## reaction Ru(EtCp)(dmpd)* → Ru(EtCp)* + dmpd* on Ru(0001) precovered with 5.0 H per nm², 1.59 nm² cell, dmpd: 2,4-dimethylpentadienyl
optB88-vdW//rev-vdW-DF2 results
remark: the same calculation in rev-vdW-DF2 missed its lab check on clean surfaces' barriers; the search may have missed a lower arrangement of the layer; any barrier to entering the layer is left out; DFT didn't follow the whole path
energy of the transition state relative to the gas-phase reactant: -0.74 eV

## dissociation of adsorbed MoOBr$_{4}$ into adsorbed MoBr$_{4}$ and O on Mo(111)
RPBE//rev-vdW-DF2 results
remark: only an estimate, as no saddle converged; a reactant or product has no intact minimum
energy of the transition state relative to the gas-phase reactant: -5.09 eV

## HCOOH* → HCOO* + H* on Rh(111) precovered with 6.0 CO/nm², lateral cell area: 1.01 nm²
RPBE//rev-vdW-DF2 results
remark: any barrier to entering the layer is left out
energy of the transition state relative to the gas-phase reactant: 0.55 eV